Simulation summary

a single Ru adatom at an A step (with a square microfacet), with Ag in every third site of its edge, of Ru(0001) was studied in r²SCAN+rVV10 (remark: this method missed its lab check on metal adatoms; the adatom is metastable, as it's lower once it enters or rearranges the surface; the slab's magnetism may be an artefact; the added element's arrangement is assumed), where its adsorption energy at the step's foot, from the free atom (negative if bound) equals -6.378 eV. Ir adatom at a close-packed Rh(100) step was studied in RPBE (remark: the same calculation in r2SCAN+rVV10 missed its lab check on metal adatoms), where its adsorption energy at the step's foot, from the free atom (negative if bound) equals -5.775 eV. Within GGA-PBEsol, a single Al adatom at a B-type step on Al(111) with Si in every other edge site (remark: the same calculation in r2SCAN+rVV10 missed its lab check on metal adatoms; the added element's arrangement is assumed) is found to have an adsorption energy at the step's foot, from the free atom (negative if bound) of -3.548 eV. W adatom at a close-packed Cu(100) step was studied in r²SCAN+rVV10 (remark: this method missed its lab check on metal adatoms; the adatom is metastable, as it's lower once it enters or rearranges the surface; functionals disagree on its spin), where its adsorption energy at the step's foot, from the free atom (negative if bound) equals -4.313 eV. Within RPBE, an isolated Ru adatom at the B-type step (triangular microfacet) on Co(0001) (remark: the same calculation in r2SCAN+rVV10 missed its lab check on metal adatoms) is found to have an adsorption energy at the step's foot, from the free atom (negative if bound) of -4.930 eV. Within r²SCAN+rVV10, an isolated Cu adatom at the B-type step (triangular microfacet) on Pt(111) (remark: this method missed its lab check on metal adatoms; the slab's magnetism may be an artefact) is found to have an adsorption energy at the step's foot, from the free atom (negative if bound) of -4.249 eV. the Ru monomer at an A step (square microfacet) on Ag(111) was studied in GGA-PBEsol (remark: the same calculation in r2SCAN+rVV10 missed its lab check on metal adatoms; the adatom is metastable, as it's lower once it enters or rearranges the surface), where its adsorption energy at the step's foot, from the free atom (negative if bound) equals -4.151 eV. Within r²SCAN+rVV10, a single Ir adatom at a B-type step on Ir(111) with In in every other edge site (remark: this method missed its lab check on metal adatoms; the adatom is metastable, as it's lower once it enters or rearranges the surface; the program warned about an electronic state; the added element's arrangement is assumed) is found to have an adsorption energy at the step's foot, from the free atom (negative if bound) of -6.483 eV. an Mo adatom at a close-packed step on Mo(110) with Bi at alternate step-edge sites was studied in GGA-PBEsol (remark: the same calculation in r2SCAN+rVV10 missed its lab check on metal adatoms; the adatom is metastable, as it's lower once it enters or rearranges the surface; the added element's arrangement is assumed), where its adsorption energy at the step's foot, from the free atom (negative if bound) equals -6.171 eV.